Crystal  Space group  Method  Average partial charge on tantalum by Bader partitioning [e]  Average partial charge on manganese by Bader partitioning [e]  Average partial charge on aluminum by Bader partitioning [e]
Ta3Mn4Al  P4/mmm  r²SCAN  0.62  -0.56  0.36